DFT results

Cd<sub>2</sub>GaIn<sub>3</sub>O<sub>8</sub> in R-3m, #166 by MACE-MPA-0 (machine-learned potential) → volume 14 Å³/atom
hafnium silicon telluride, 2D form, under an in-plane biaxial strain of +0.5% by BLYP → energy relative to the unstrained cell 0.566 meV/atom, mean in-plane stress, positive in tension 0.875 N/m